1. SrAgVO4 [P21/m], (010) surface, ending in O over SrAgVO2: r2SCAN meta-GGA surface energy 0.38 J/m2
2. BaMnFeF7 [P21/c], (010) surface, ending in F over F, from the bulk band edges: HSE06 hybrid DFT ionization potential 6.98 eV
3. Ir2Y5O12 [C2/m], (100) facet, terminated by 2 Y, with 2 O beneath: r2SCAN meta-GGA tensile surface stress averaged over directions -0.7 N/m
4. InSb2S4F [C2/m], (001) facet, SbS-terminated, with S beneath and, on the other side, S-terminated, with In beneath: r2SCAN+rVV10 mean surface energy 0.33 J/m², mean tensile surface stress averaged over directions 0.2 N/m
5. cubic Y2O3, F–Hf defect pair (F_O–Hf_Y): HSE06 hybrid DFT transition level above valence band (+2/0) 4.65 eV, transition level below conduction band (+2/0) 1.01 eV, transition level above valence band (0/-1) 5.37 eV, transition level below conduction band (0/-1) 0.29 eV, transition level above valence band (-1/-2) 5.56 eV, transition level below conduction band (-1/-2) 0.10 eV
6. orthorhombic SnSrO3 [Pnma], Al replacing Sn (Al_Sn): HSE06 hybrid DFT transition level above valence band (+2/+1) 0.28 eV, transition level below conduction band (+2/+1) 3.25 eV, transition level above valence band (+1/-1) 0.94 eV, transition level below conduction band (+1/-1) 2.59 eV
7. Mg2SrAs2 [P-3m1], O replacing As (O_As): r2SCAN+rVV10 with HSE06 band edges emission width at 300 K (hole capture at charge 0) 0.36 eV
8. CsLiHgTe2 [I-4m2], La on Hg's site, in the growth that favours it most: r2SCAN+rVV10 with HSE06 band edges formation energy with Fermi level in mid gap 1.34 eV
9. mu-Co6Nb7, neutral Co vacancy defect (Vac_Co), Co-rich growth conditions: r2SCAN meta-GGA unrelaxed formation energy 2.26 eV, change of net moment 0.5 μB
10. delafossite AgYbO2, (01-15) facet, terminated by a half-occupied layer of Ag, with O beneath, from the bulk band edges: r2SCAN meta-GGA electron affinity 4.08 eV
11. ZrMg6O8 [Fm-3m], self-trapped hole polaron: r2SCAN meta-GGA (remark: The perfect crystal gains by a distortion that a defect or a carrier set off in another calculation, so it is probably unstable at 0 K, and these numbers are for the undistorted form) trapping energy 0.58 eV, level above valence band 1.38 eV, distortion energy 0.80 eV
12. inverse spinel SnZn2O4 [Imma]: r2SCAN with HSE06 band edges p type limit above valence band 1.26 eV, n type limit below conduction band -0.67 eV
13. Si, Pt–Si defect pair (Pt_Si–Si_i): r2SCAN meta-GGA (remark: Pt_Si–Si_i(0) has rearranged away from the named sites) binding energy (positive if they attract) (Pt_Si(0) + Si_i(0) → Pt_Si–Si_i(0)) 3.47 eV
14. sinoite (Si2ON2), Co replacing Si (Co_Si): r2SCAN with HSE06 band edges unpaired electrons (charge +1) 0.00, unpaired electrons (charge 0) 5, unpaired electrons (charge -1) 4, unpaired electrons (charge -2) 3
15. C-type Lu2O3, O vacancy defect (Vac_O): DD-RSH-CAM transition level above valence band (+2/+1) 3.79 eV, transition level below conduction band (+2/+1) 3.04 eV, transition level above valence band (+1/0) 4.93 eV, transition level below conduction band (+1/0) 1.90 eV, transition level above valence band (0/-1) 6.51 eV, transition level below conduction band (0/-1) 0.32 eV
16. Bi6TeO12 [R-3], neutral Te vacancy defect (Vac_Te), Te-rich growth conditions: r2SCAN meta-GGA formation energy 8.87 eV
17. parawollastonite (CaSiO3) [P21/c], interstitial Ca: r2SCAN with HSE06 band edges (remark: further charges may be stable) emission width at 300 K (hole capture at charge +1) 0.73 eV
18. Cu2SrO2 [I41/amd], (100) facet, terminated by a half-occupied layer of Cu, with SrCuO2 beneath: r2SCAN meta-GGA empty surface states below conduction bottom 0.81 eV, tensile surface stress averaged over directions 1.3 N/m
19. Ag2CrO6P [C2/m]: r2SCAN+U site moments (Cr) 0.90 μB
20. α-Al2O3 [R-3c], C on O's site next to Zr on Al's site: HSE06 hybrid DFT (remark: C_O–Zr_Al(+7) has rearranged away from the named sites; C_O–Zr_Al(+7) may not be converged; C_O–Zr_Al(+5) may not be converged; the host may rearrange around C_O–Zr_Al(+5); the host may rearrange around C_O–Zr_Al(+7)) transition level above valence band (+7/+5) 0.42 eV, transition level below conduction band (+7/+5) 7.68 eV
21. TaRu3 [P-6m2], (10-11) surface, ending in Ru over Ru and Ta: r2SCAN meta-GGA work function 4.78 eV
22. Zn2Cu2Ca3As4 [P-3m1], Zn vacancy defect (Vac_Zn), growth conditions most conducive to defect formation: r2SCAN with HSE06 band edges formation energy with Fermi level at valence band top (charge 0) 0.12 eV, formation energy with Fermi level at valence band top (charge -1) 0.13 eV, formation energy with Fermi level at valence band top (charge -2) 0.17 eV
23. AlGa3Sb4 [P-43m], Sb antisite on the Al site (Sb_Al): r2SCAN+rVV10 with HSE06 band edges unpaired electrons (charge +2) 0.00, unpaired electrons (charge +1) 1, unpaired electrons (charge 0) 0.00
24. ZrPbO3 [Pbam], (010) facet, terminated by 2 O, with O beneath: r2SCAN meta-GGA tensile surface stress averaged over directions 1.5 N/m
25. CoNa4O4 [P-1], (10-1) facet, Na-terminated, with NaO beneath: r2SCAN+U outer atoms move out from slab middle (Na) -0.83 Å
26. r-BS [R-3m], B vacancy: r2SCAN+rVV10 with HSE06 band edges (remark: further charges may be stable) transition level above valence band (0/-1) 0.21 eV, transition level below conduction band (0/-1) 2.75 eV, transition level above valence band (-1/-2) 2.57 eV, transition level below conduction band (-1/-2) 0.38 eV
27. Al4NiMg [Pmma], neutral Al vacancy defect (Vac_Al), Wyckoff position 2f at (0.25, 0.5, 0.06), in the Al-rich limit: r2SCAN meta-GGA unrelaxed formation energy 1.37 eV, change of net moment 0.0 μB
28. Mg3Sn2O7 [Cmc21], (100) surface, ending in O over Mg, from the bulk band edges: HSE06 hybrid DFT ionization potential 7.76 eV
29. Ca5B3O9F [Cm], Si replacing B (Si_B), 4b lattice site, (x, y, z) = (0.42, 0.3, 0.05), growth limit where this defect forms most easily: r2SCAN with HSE06 band edges formation energy with Fermi level in mid gap 0.24 eV
30. GdFeO3-type MnBiO3, (001) facet, terminated by 2 O, with O beneath: r2SCAN meta-GGA work function 4.37 eV
31. PdPb2Br6 [P21/c], (100) facet, Br-terminated, with Pb beneath: r2SCAN+rVV10 outer atoms move out from slab middle (Br) 0.42 Å
32. delafossite CuGaO2 [R-3m], Cl on O's site, in the growth that favours it most: r2SCAN with HSE06 band edges formation energy with Fermi level in mid gap 3.42 eV